Crystal; Symmetry; Case; Theory; Remark; Result
LaY5Bi6; C2/m; -; AM05; doubtful: it includes the strain energy of another functional's geometry; formation energy -0.95 eV/atom
orthorhombic AgSbTl2; No. 38; -; DFT (LDA); -; DOS within ~0.2 eV of EF 0.323 states/eV per atom
ZrPt2Si3; I4/mmm; -; MACE-MPA-0 (machine-learned potential); -; formation energy -0.73 eV/atom
orthorhombic Al6Eu2MgZn; No. 21; under biaxial strain of +3% in the (100) plane; DFT-PBEsol; -; net magnetization 1.40 μB/atom
trigonal HgSeTe2Zn2; No. 156; -; PET-OMat-S (machine-learned potential); without LO-TO splitting; top zone-centre optical mode 181 1/cm
cubic F6Te; No. 229; at a pressure of 6 GPa; evGW0@r²SCAN; -; calculated bandgap energy 11.08 eV
alpha-O2Te; -; -; optPBE-vdW; -; median optical transition energy 6.072 eV
SeF6; Im-3m; at 6 GPa; evGW0@r²SCAN; -; calculated smallest valence-to-conduction band gap at the same k-point 10.64 eV